DFT results

the Boltzmann equation for a metal (r2SCAN, scaled by Ziman's formula, with PBEsol's spin-orbit correction) predicts that CaIn2Te3 (P-3m1) (spin-orbit: if heavy) has a phonon-limited resistivity at 77 K from the Ziman formula (r2SCAN, including any spin-orbit correction) of 45.02 uOhm cm.